compound  space group  method  result
TiTa2Sr3O9  No. 164  HSE06  elastic stiffness c33 298.9 GPa; elastic stiffness c44 118.8 GPa; Poisson's ratio νH in the Hill approximation 0.277
Ga2Ni2YMg  No. 164  PBEsol  elastic stiffness c33 128.3 GPa; elastic stiffness c44 38.90 GPa; Poisson's ratio νH in the Hill approximation 0.308; longitudinal wave speed cL in a polycrystal 5.044 km/s; aggregate shear-wave velocity VS 2.655 km/s; Debye temperature from elastic constants 349.0 K
Ga7MgBa2  No. 115  PBEsol  elastic stiffness c33 82.14 GPa; elastic stiffness c44 45.98 GPa; Poisson's ratio νH in the Hill approximation 0.228
AuIrHf4  No. 123  PBEsol  elastic stiffness c33 194.1 GPa; elastic stiffness c44 91.23 GPa; Poisson's ratio νH in the Hill approximation 0.326; longitudinal wave speed cL in a polycrystal 3.896 km/s; aggregate shear-wave velocity VS 1.978 km/s; Debye temperature from elastic constants 247.0 K
InBaTeO6  No. 149  PBEsol  elastic stiffness c33 81.93 GPa; elastic stiffness c44 31.04 GPa; Poisson's ratio νH in the Hill approximation 0.327; longitudinal wave speed cL in a polycrystal 4.671 km/s; aggregate shear-wave velocity VS 2.371 km/s; Debye temperature from elastic constants 313.0 K
ZnMn2Zr3  No. 123  PBEsol  elastic stiffness c33 194.2 GPa; elastic stiffness c44 12.98 GPa; Poisson's ratio νH in the Hill approximation 0.397; longitudinal wave speed cL in a polycrystal 4.906 km/s; aggregate shear-wave velocity VS 2.024 km/s; Debye temperature from elastic constants 268.6 K
ordered Nb2W2.5Mo0.5  No. 123  PBEsol  elastic stiffness c33 432.5 GPa; elastic stiffness c44 83.50 GPa; Poisson's ratio νH in the Hill approximation 0.330; longitudinal wave speed cL in a polycrystal 5.280 km/s; aggregate shear-wave velocity VS 2.661 km/s; Debye temperature from elastic constants 350.5 K
Sn2PdSc3  No. 123  PBEsol  elastic stiffness c33 125.2 GPa; elastic stiffness c44 36.01 GPa; Poisson's ratio νH in the Hill approximation 0.350; longitudinal wave speed cL in a polycrystal 4.387 km/s; aggregate shear-wave velocity VS 2.110 km/s; Debye temperature from elastic constants 258.1 K
VPd3Cu2  P4/mmm  PBEsol  elastic stiffness c33 236.3 GPa; elastic stiffness c44 113.2 GPa; Poisson's ratio νH in the Hill approximation 0.335; longitudinal wave speed cL in a polycrystal 5.297 km/s; aggregate shear-wave velocity VS 2.637 km/s; Debye temperature from elastic constants 372.6 K
Fe2BaSi2  No. 139  PBEsol  elastic stiffness c33 78.28 GPa; elastic stiffness c44 52.67 GPa; Poisson's ratio νH in the Hill approximation 0.200; longitudinal wave speed cL in a polycrystal 5.084 km/s; aggregate shear-wave velocity VS 3.113 km/s; Debye temperature from elastic constants 388.4 K
Bi3Pd4  No. 139  PBEsol  elastic stiffness c33 162.7 GPa; elastic stiffness c44 26.60 GPa; Poisson's ratio νH in the Hill approximation 0.396; longitudinal wave speed cL in a polycrystal 3.476 km/s; aggregate shear-wave velocity VS 1.441 km/s; Debye temperature from elastic constants 180.2 K
BiScSe  No. 129  PBEsol  elastic stiffness c33 95.66 GPa; elastic stiffness c44 21.61 GPa; Poisson's ratio νH in the Hill approximation 0.241; longitudinal wave speed cL in a polycrystal 3.666 km/s; aggregate shear-wave velocity VS 2.142 km/s; Debye temperature from elastic constants 243.8 K